We ran r2SCAN on Al$_{4}$Se$_{3}$Po$_{2}$ [C2/m, monoclinic] and found that its ⟨d⟩ from the Po site to its 4 NNs is 2.867 Å.